Task: estimate the PBEsol on rescaled r2SCAN geometries result for the Mo-P pair (Mo on Cu's site and P on Cu's site) in Cu (space group Fm-3m) (108-site supercell, 2.43 Å apart, on lattice sites 2.53 Å apart, sharing 4 host neighbours) (remark: the same calculation in r2SCAN missed its lab check on indium's pairs in Cu and Ag).
Answer: binding energy (positive if they attract) 0.434 eV

Q: What does r2SCAN+rVV10//rev-vdW-DF2 give for solid C10H30O3Si7 (SMILES C[Si]12O[Si]3(C)[Si](C)(C)[Si](C)(O1)[Si](C)(C)[Si](C)(O2)[Si]3(C)C) (molecular crystal, space group C2/m, Z = 2 in the primitive cell) (remark: the same calculation in rev-vdW-DF2 missed its lab check on differences between like compounds)?
A: The static sublimation energy (no vibrations) is 114.4 kJ/mol and the sublimation enthalpy at 298 K (estimated as the static energy minus 2RT) is 109.5 kJ/mol.

Q: What does HSE06 give for Pd5Pb3 (space group C2/c) (DFT structure at the r2SCAN level, a axis longest and c shortest)?
A: The mean Fermi velocity is 5.66 ×10⁵ m/s.

Q: What does HSE06 + one-dimensional multiphonon theory give for B substituting for Si adjacent to a H interstitial in β-Si3N4 (spin magnetic moments of 1 and 0 μB in charge states -1 and -2, respectively, metastable in charge state -1) (remark: it has rearranged away from the named sites; one charge is never the lowest (negative U); the pair isn't bound at some charges; the carrier changes its orbital on the way; from an extrapolated curve; other routes probably dominate; such values missed their lab check badly, and real capture can be far faster)?
A: The direct multiphonon capture cross-section at 300 K (hole capture at charge -2) is 3.9e-16 cm², the direct multiphonon capture cross-section at 150 K (hole capture at charge -2) is 6.2e-16 cm², the direct multiphonon capture cross-section at 450 K (hole capture at charge -2) is 4.2e-16 cm², the direct multiphonon capture coefficient at 300 K (hole capture at charge -2) is 4.5e-09 cm³/s and the activation energy of the capture cross-section near 300 K (hole capture at charge -2) is -0.01 eV.

Task: estimate the transition-state theory on HSE06-D3(BJ)//r2SCAN+rVV10 result for the reaction O-H* + MoCl5 → O-MoCl4* + HCl at a full inhibitor layer of acetic acid (bound by AcOH + OH* → C2H3O2* + H2O; 0.7 per nm²) on methylated amorphous SiO2 (a model of SiOCH), with 2.8 Si-CH3 and 1.4 OH per nm² (1.45 nm² cell, gas at 10 Pa) (remark: not checked against measurements; one patch of a glass that a learned potential made; the slab may have a lower form; with estimated vibrations).
Answer: log10 of the rate constant of the reaction from the adsorbed state in s⁻¹ (400 °C) -4.2

Task: estimate the LDA result for (Mg, Zr)-codoped w-AlN with Mg on 25% and Zr on 25% of cation sites (zero pressure, one Al24Mg12Zr12N48 SQS, single-domain state) (remark: not checked against measurements).
Answer: elastic constant C11 265 GPa, elastic constant C12 146 GPa, elastic constant C13 134 GPa, elastic constant C33 148 GPa and elastic constant C44 96 GPa

Task: estimate the PBEsol ΔSCF on HSE06 geometries result for a Ga atom (bonded to 5 O at 1.87 to 2.03 Å; 5.6 Å into the amorphous InGaZnO4 from the interface) in a stack of all-amorphous Al2O3-on-InGaZnO4 stack (remark: atoms' shifts narrowly missed their lab check; one small model of the interface).
Answer: core-level Ga 2p binding-energy shift (relative to the mean line inside the amorphous InGaZnO4) -0.06 eV, initial-state part of the Ga 2p shift (relative to the mean line inside the amorphous InGaZnO4) -0.08 eV and final-state (screening) part of the Ga 2p shift (relative to the mean line inside the amorphous InGaZnO4) 0.02 eV

Task: estimate the scalar-relativistic CCSD(T) result for the Si–Sc pair (neutral atoms, isolated) (energies in the center-of-mass system, collision at zero impact parameter, lowest state found) (remark: not checked against measurements).
Answer: distance of closest approach (at 1000 eV) 0.4351 Å and distance of closest approach (at 3000 eV) 0.2786 Å

Task: estimate the r2SCAN with semicore states result for a Ga atom (bonded to 5 O at 1.85 to 2.02 Å) (the highest in coupling of 3 such) in am-Ga2O3 (quenched sample no. 2, free of defects) (remark: such values missed their lab check; a learned potential made the glass).
Answer: quadrupole coupling C_Q of ⁷¹Ga -10.0 MHz

Q: What does PBEsol (partly with r2SCAN force constants) + T-matrix and Boltzmann transport give for Cu substituting for Al in AlAs (1×10²⁰ cm⁻³ of defects in the -2 charge state, neglecting phonon-carrier scattering) (remark: the same calculation in r2SCAN missed its lab check on dopants that give free carriers; the defect's scattering is probably a little low)?
A: The reduction of the lattice thermal conductivity at 300 K is 48 % and the added thermal resistivity at 300 K is 13 m K/kW.

Task: estimate the HSE06 ΔSCF on r2SCAN geometries result for an In atom (neighbours O at 2.16, 2.18, 2.32, 2.33 and 2.38 Å; H at 1.75 Å; nearest metal In at 3.20 Å; 1.75 Å from the defect) at interstitial H (charge -1; as H on metal; nearest metals In at 1.7 Å, In at 2.1 Å, In at 3.1 Å, Ga at 3.2 Å and Ga at 3.4 Å) in a-InGaZnO (In:Ga:Zn = 4:1:1) (remark: not checked against measurements; a learned potential made the glass; usually not the lowest form at this charge; without the cell's charged background, about 0.2 eV higher per unit of positive charge).
Answer: core-level In 3d binding-energy shift (relative to its element's mean in the defect-free film) 0.01 eV

Q: What does detailed balance with unit sticking on r2SCAN+rVV10//rev-vdW-DF2 give for Al(iPr-amd)(C2H5)2 adsorbed on Al-terminated θ-CuAl2(001) (iPr-amd: N,N'-diisopropylacetamidinate) (remark: the same calculation in rev-vdW-DF2 missed its lab check on binding energies)?
A: The log10 of the desorption rate constant in s⁻¹ (200 °C) is 10.4, the log10 of the desorption rate constant in s⁻¹ (300 °C) is 12.5 and the log10 of the desorption rate constant in s⁻¹ (400 °C) is 13.9.